## Cu2PSe4 in I-42m, #121, (101) slab, 9.7 Å thick
optB86b-vdW results
remark: doubtful: it includes the strain energy of another functional's geometry
surface energy: 0.40 J/m²

## Al2Ag2Ba in I4/mmm, #139, (100) slab, 4.4 Å thick
MACE-MPA-0 (machine-learned potential) results
surface energy: 0.67 J/m²

## AgAuLa2Mg4 in Amm2, #38, (110) slab, 4.0 Å thick
WC results
remark: doubtful: it includes the strain energy of another functional's geometry
surface energy: 1.15 J/m²

## PdAuAgCu in P4mm, (110) surface, 4.0 Å film
r²SCAN results
surface energy: 1.33 J/m²